DFT results

When the reaction OMe* + SiMe3(NMe2) → NMe2* + SiMe3(OMe) (SiMe3(NMe2) = (dimethylamino)trimethylsilane) on OCH3-covered SiO2(101) in the α-cristobalite phase with an areal density of 4.9 OCH3/nm² (1.63 nm² supercell) is calculated with HSE06-D3(BJ)//r2SCAN+rVV10 (remark: r2SCAN+rVV10 missed its lab check on barriers), the apparent activation energy relative to the separated reactants is 1.42 eV.